Calculated properties

formula; symmetry; case; functional; remark; result
Ni2Rh3Pt3; Pmmm; -; r²SCAN+SOC; -; "orbital moment μ_L of Ni for spins parallel to the a axis 0.036 μ_B; Ni orbital magnetic moment (spin quantization axis along c) 0.023 μ_B"
Sr2CoPdN; P4/mmm; -; r²SCAN+SOC; -; "magnetic anisotropy constant K -0.75 MJ/m³; magneto-crystalline anisotropy energy E_MCA -0.48 meV per magnetic atom"
Y3RhIr2Sn3; P-62m; -; r2SCAN meta-GGA; -; "Ir NQCC (absolute value) 883 MHz; highest NQR transition frequency for Ir 442 MHz"
β-boron oxide; Cmc2_1; p-type conduction; HSE06+SOC; -; "absolute Seebeck coefficient S(T = 300 K) at doping level N = 1e+18 cm⁻³ 740 μV K⁻¹; absolute Seebeck coefficient S(T = 300 K) at doping level N = 1e+19 cm⁻³ 542 μV K⁻¹; absolute Seebeck coefficient S(T = 300 K) at doping level N = 1e+20 cm⁻³ 346 μV K⁻¹; absolute Seebeck coefficient S(T = 300 K) at doping level N = 1e+21 cm⁻³ 164 μV K⁻¹"
Sr3Co2O4Cl2; I4/mmm; -; r²SCAN+U; -; "per-axis rms displacement of Sr atoms from equilibrium at 298 K 0.083 Å; per-axis rms displacement of Co atoms from equilibrium at 298 K 0.076 Å; per-axis rms displacement of O atoms from equilibrium at 298 K 0.089 Å; per-axis rms displacement of Cl atoms from equilibrium at 298 K 0.105 Å"
HfCo2Zn; P4/mmm; -; r2SCAN meta-GGA; The state that began with all its spins parallel has lost its moments, and lies 14 meV per spin above this order in r2SCAN, which is far less than parallel spins do in the model. So its spins don't follow the model, and none of these values can be relied on; antiferromagnetic ordering temperature 626 K
SrAg2RhF8; P2/m; -; r2SCAN meta-GGA; -; "spin-wave stiffness 321 meV Å²; magnetic exchange stiffness (A_ex) 0.75 pJ/m"
half-Heusler HoNiSb; -; at the r2SCAN geometry; G0W0 from r²SCAN; 4f levels left out; theoretical smallest direct band-gap energy E_g,dir 1.45 eV
Ba6Ag2O; Pc; -; r2SCAN meta-GGA; -; net spin moment 0.00 Bohr magnetons per atom
LaPdAs; P6_3/mmc; p-type conduction; r²SCAN+SOC; The undoped crystal's own electrons and holes change the coefficient by 10 μV/K or more up to 10²⁰ per cm³ at 300 K, up to 10²⁰ at 600 K and up to 10²⁰ at 900 K, and the second set's often at heavier doping and lower temperature too. Those values, of which some even have their sign reversed, hang on the overlap, and on giving electrons and holes the same relaxation time. r2SCAN can close a real gap. HSE06 gives these bands no gap; absolute Seebeck coefficient S(T = 900 K) at doping level N = 1e+19 cm⁻³ 8 μV K⁻¹
CrRh5Ir2; I4/mmm; -; r²SCAN+SOC; -; "Cr orbital magnetic moment (spin quantization axis along c) 0.021 μ_B; Ir orbital magnetic moment (spin quantization axis along c) 0.009 μ_B; orbital moment μ_L of Cr for spins parallel to the a axis 0.010 μ_B; orbital moment μ_L of Ir for spins parallel to the a axis 0.000 μ_B"
VW2Al; Ama2; -; r2SCAN meta-GGA; -; E_above_hull 18 meV/atom